First-principles data

Crystal  Space group  System  Method  Remark  Result  measured
RhCa2N2 (001) surface  I4/mmm  slab thickness = 18.4 Å  PBEsol  -  density of states within about 0.2 eV of the Fermi level 0.720 states/eV per atom  -
SnGaAl4La3O14  C2  -  PBEsol  -  volume 12.7 Å³/atom  -
SnHf2S3Se3  P3m1  indium atom occupying a tin lattice site, 1/4 substitution  LDA  doubtful: it includes the strain energy of another functional's geometry  substitution energy 0.49 eV  -
LaPdAuAg  R3m  (11-20) surface, 4.6 Å film  r2SCAN+SOC  doubtful  work function 4.09 eV  -
RuPt4NiGe4  Amm2  neutral Ge vacancy (next to 6 Pt and 1 Ru), 30-atom cell, from the pure elements  PET-OMat-S (machine-learned potential)  -  formation energy 2.25 eV  -
Ga2BP3 (010) surface  Cm  slab thickness = 5.4 Å  HISS  -  electron affinity 5.82 eV  -
Ba4NaB3N6  Im-3m  potassium atom occupying a barium lattice site, 1/16 substitution  N12  doubtful: the moment doesn't fit the electron count, so bands are partly filled on this k-mesh  calculated widest gap near the Fermi level 2.256 eV; calculated gap between filled and empty levels 0.000 eV  -
NP-SnPdLa (001) surface  -  slab thickness = 4.0 Å  HSE06  doubtful: it includes the strain energy of another functional's geometry  surface energy 1.10 J/m2  -
SrAuAg  P-6m2  -  MACE-MPA-0 (machine-learned potential)  -  bulk modulus 38 GPa  -
Cd3Mg2S3Te2 (11-20) surface  R3m  slab thickness = 6.4 Å  WC  -  calculated smallest direct gap 1.947 eV  -
CuSc3 (100) surface  Pnma  slab thickness = 9.2 Å  HSE06  -  work function 2.71 eV  -
Al4Cu2Co (010) surface  Cm  slab thickness = 5.5 Å  PBEsol  -  work function 4.19 eV  -
Ge3N4  P31c  B substituting for Ge (site 2 of 2), 1 in 12  r2SCAN  -  net spin moment of the cell 1 μB; largest spin moment on one atom 0.279 μB  -
SnPb3Se2Te2  P4mm  lithium atom occupying a tin lattice site, 1/4 substitution  r2SCAN+rVV10  -  substitution energy -1.06 eV  -
Ga4Mg6Ba  P-6m2  -  r2SCAN  -  density of states within about 0.4 eV of the Fermi level 0.298 states/eV per atom  -
KAg2VO4  I-42m  -  r2SCAN  -  volume 15.2 Å³/atom  -
RuAsO4  I41md  neutral Ru vacancy, 24-atom cell, from the pure elements  vdW-DF3-opt1  -  formation energy 3.67 eV  -
Ru2SrO6  P-31m  indium atom occupying a ruthenium lattice site, In doping level: 16.7%  MS1  doubtful: the moment doesn't fit the electron count, so bands are partly filled on this k-mesh  net spin moment of the cell 1.121 μB; largest spin moment on one atom 1.632 μB  -
Y3N2  R-3m  -  HSE06  -  density of states within about 0.2 eV of the Fermi level 0.444 states/eV per atom  -
Ag2In2GaSn3  C222  -  HSEsol  doubtful: it relaxed to a cell whose proportions differ from the given one's by over 8%  volume 22.6 Å³/atom  -
A-type yttrium oxide (10-11) surface  -  slab thickness = 22.1 Å  SevenNet-l3i5 (machine-learned potential)  -  surface energy 1.48 J/m2  Y2O3 (cubic, Ia-3): mean surface energy 1.66 J/m² (surface enthalpy)
InAu4Sc5 (101) surface  P4/mmm  slab thickness = 6.6 Å  PBEsol  -  work function 3.67 eV  -
ZnAg5Mg4 (110) surface  P4/mmm  slab thickness = 9.2 Å  r2SCAN+SOC  -  work function 4.15 eV  -
InPtMg  -  (110) slab, film thickness ~11 Å  TM  -  calculated band gap 0.00 eV  -